Task: estimate the r2SCAN molecular dynamics result for the recoil ejection of Cl from the surface of chlorinated monoclinic HfO2(-111) with 2.3 terminal Cl per nm² and 6.9 bridging Cl per nm² (single trajectory, 9.236 eV given to the Cl on top of the slab (1 Cl-Hf bond to the surface), directed 50° off the outward normal along a random unobstructed azimuth, 1.31 nm² lateral cell, 0 K).
Answer: greatest force pulling the Cl back 1.74 eV/Å, rise of the Cl at the greatest force 0.46 Å, angle of its flight from the normal (as the Cl comes clear) 63 degrees, kinetic energy of its lateral motion (as the Cl comes clear) 3.81 eV, kinetic energy of the slab (as the Cl comes clear) 0.56 eV and largest displacement in the slab (as the Cl comes clear) 0.37 Å